Computed values

At the r²SCAN level, Sr2PdZrO6 (space group P2_1/c, No. 14) shows an elastic constant C46 of -3.5 GPa.

According to r²SCAN, VNiRuRh (space group Pmmm, No. 47) has an elastic constant C11 of 367 GPa, an elastic constant C12 of 237 GPa, an elastic constant C13 of 214 GPa, an elastic constant C22 of 411 GPa, an elastic constant C23 of 177 GPa and an elastic constant C33 of 428 GPa.

At the r²SCAN level, NiRh3Al4 (space group P4/mmm) shows an elastic constant C11 of 312 GPa, an elastic constant C12 of 140 GPa, an elastic constant C13 of 165 GPa, an elastic constant C33 of 282 GPa, an elastic constant C44 of 124 GPa and an elastic constant C66 of 125 GPa.

At the r²SCAN level, SmCrS3 (space group Pnma, No. 62) shows an elastic constant C11 of 125 GPa, an elastic constant C12 of 59.9 GPa, an elastic constant C13 of 77.1 GPa, an elastic constant C22 of 186 GPa, an elastic constant C23 of 52.2 GPa and an elastic constant C33 of 179 GPa.

According to r2SCAN+rVV10, C5H7ClNO4PZn (space group P2_1/c, No. 14) has an elastic constant C46 of -1.4 GPa.

At the r²SCAN level, potassium barium phosphate (KBaPO4) (space group Pnma, No. 62) shows an elastic constant C44 of 29.0 GPa, an elastic constant C55 of 35.7 GPa and an elastic constant C66 of 35.2 GPa.

According to r2SCAN+U, orthorhombic erbium orthoferrite has an elastic constant C11 of 355 GPa, an elastic constant C12 of 152 GPa, an elastic constant C13 of 149 GPa, an elastic constant C22 of 279 GPa, an elastic constant C23 of 128 GPa and an elastic constant C33 of 316 GPa.

According to r²SCAN, Y6CrO12 (space group R-3) has an elastic constant C11 of 236 GPa, an elastic constant C12 of 134 GPa, an elastic constant C13 of 99.2 GPa, an elastic constant C33 of 256 GPa, an elastic constant C44 of 73.0 GPa and an elastic constant C14 of -8.8 GPa.